Computed values

- tetragonal Ge13C [I-4m2]: DFT-PBEsol Debye characteristic temperature from elastic data 354.0 K
- orthorhombic titanium niobium silicide Ti3Nb3Si4 [Amm2]: DFT-PBEsol Debye characteristic temperature from elastic data 590.3 K
- MgIrZn2 [P4/mmm]: DFT-PBEsol Debye characteristic temperature from elastic data 323.1 K
- tetragonal Ta-Ag-Pt-Zn compound TaAgPtZn [I-4m2]: DFT-HSE06 (remark: doubtful: it relaxed to a cell whose proportions differ from the given one's by over 8%) Debye characteristic temperature from elastic data 197.3 K